First-principles data

[LAK] calcite-type FeCO3, under biaxial strain of +1.6% in the (0001) plane, other dimensions fixed: magnetic moment = 0.80 μB per atom
[r2SCAN] Mg2ZrVS6 in #146: magnetic moment = 0.10 μB per atom
[r2SCAN] VCrI6, sheet: magnetic moment = 0.62 μB per atom
[PBEsol] Cu2SnO4 in #55: magnetic moment = 0.27 μB per atom